{"compound": "Nd3Rh3Si (neodymium rhodium silicide)", "space_group": "C2/m, monoclinic", "system": "(2 0 -1) facet", "method": "r2SCAN", "specific surface energy [J/m2]": 0.87}